When Co2MnSi (Fm-3m) is measured, the saturation moment per atom is 1.2 μB (L2_1). Calculations on L21 Co2MnSi with DFT-r2SCAN yield a net spin moment of 1.2 μB/atom.

Calculations on Al8SbP7 in F-43m with DFT-r2SCAN yield a net spin moment of 0.0 μB/atom.

With DFT-HSE06, we obtain for Ce3Th4O14 in C2/m a net spin moment of 0.0 μB/atom.

With DFT-r2SCAN, we obtain for Rb3AuSi4 in Pmmn a net spin moment of 0.0 μB/atom.